Simulation summary

ferroelectric orthorhombic hafnium oxide, Ta(Hf), charge -2, spin 1/2, about C1 symmetry, nucleus: Hf with 7 O at 2.05 to 2.44 Å, 3.09 Å from the atom with the most spin by hybrid DFT (HSE06) (remark: hardly checked against measurements for such a metal; this charge is never the stable one; the electron may be partly the host's own; the isotropic part lacks core polarization) → principal component of A(¹⁷⁷Hf) with the smallest absolute value 13.3 MHz, hafnium-177 hyperfine interaction tensor eigenvalue with the middle absolute value 16.4 MHz, largest-magnitude principal value of the ¹⁷⁷Hf hyperfine tensor 26.3 MHz